Computed values

| formula | space group | case | theory | remark | result |
|---|---|---|---|---|---|
| Ir(111) with 8.8×10¹⁴ F/cm² on its terrace | - | etch step *IrF5 + *F → IrF6(g) (the Ir is an adatom, and takes F from the terrace), 1.02 nm² surface cell | transition-state theory on r²SCAN+rVV10 | not checked against measurements; a lower path may exist; a structure isn't fully relaxed; its electronic state is in doubt; the path was followed in a higher electronic state; the products lie above the transition state | log10 of the rate coefficient for barrier crossing in s⁻¹ at 25 °C -15.5; log10 of the rate coefficient for barrier crossing in s⁻¹ at 250 °C -3.2; log10 of the rate coefficient for barrier crossing in s⁻¹ at 600 °C 3.3 |
| TiTaN2 | I41/amd | one H atom captured by the N monovacancy, H at N vacancy, 3 Ti and 3 Ta neighbours, vacancy formation included, H2 gas and elemental N references | r²SCAN+rVV10 on rescaled r²SCAN geometries | not checked against measurements; the real crystal is probably full of vacancies, unlike this ideal one | solution energy E_sol excluding zero-point energy 1.53 eV; impurity solution energy after r2SCAN zero-point correction 1.58 eV |
| ferroelectric orthorhombic HfO2 | - | tantalum–lanthanum defect pair (Ta_Hf–La_Hf), charge +1, spin 1/2, about C1 symmetry, nucleus: Hf with 7 O at 2.02 to 2.24 Å, 2.09 Å from the atom with the most spin | r²SCAN on HSE06 geometries | a lower, rearranged state exists; the electron may be partly the host's own | net spin within the atom's Voronoi cell -0.011 electrons |
| 2H-phase WSe2 (P63/mmc) with 6.25% substitution of Sb for Se (dopant density 2.0×10²¹ cm⁻³) | - | neutral dopants periodically arranged in the layered bulk, cell fixed to the undoped r2SCAN+rVV10 one, spin-orbit interaction omitted | HSE06 on r²SCAN+rVV10 geometries | not checked against measurements; unreliable, as the coarse k-mesh may polarize the carriers falsely | total spin moment per impurity 0.36 Bohr magnetons; site-projected magnetic moment of Sb 0.07 Bohr magnetons; local magnetic moment on the neighbors of Sb 0.12 Bohr magnetons |